First-principles data

TaMoSe2Te2 in P3m1 (+1.6% biaxial strain in the (0001) plane, other dimensions held) was studied in rVV10, where its lowest zone-centre optic mode frequency (negative when imaginary) equals 17.17 cm^-1.
KInAg2F4 in Pm was studied in PBEsol, where its mean atomic volume equals 16.3 Å³/atom.
BaCaCuAg in Amm2 (on the lattice of BaCaAuAg) was studied in vdW-DF2, where its DOS within ~0.2 eV of E_F equals 0.659 states/eV per atom and its mean magnitude of the group velocity on the Fermi surface equals 4.166 10⁵ m/s.
CaPdF6 in Fm-3m was studied in WC, where its calculated minimum direct energy gap equals 2.000 eV.
Within evGW0@r2SCAN, hydrogen bromide phase III (at 0.5 GPa) is found to have a calculated minimum direct energy gap of 8.197 eV.
Within PBEsol, GaAl2BN4 in I-42m is found to have an average electron effective mass of 0.39 m0.
Sr4S2BrCl3 in Cm was studied in DD-r2SCANH, where its calculated band gap equals 6.27 eV.
HfNb3Mo2N6 in P3m1 was studied in PET-OMAD-S (machine-learned potential), where its mean atomic volume equals 10.4 Å³/atom.
MnCo4Ga3 in R-3m was studied in LDA (remark: doubtful: it includes the strain energy of another functional's geometry), where its ΔE_f equals -0.28 eV atom⁻¹.
BaCu2Sb2 in P4/nmm was studied in r2SCAN, where its calculated band gap equals 0.00 eV.
Hg3As2Br2 in P-1 was studied in r2SCAN+D3(BJ)-ATM+SOC, where its average electron effective mass equals 0.34 m0.
Zr4C3O in Pm-3m was studied in PBEsol, where its bulk modulus equals 239 GPa.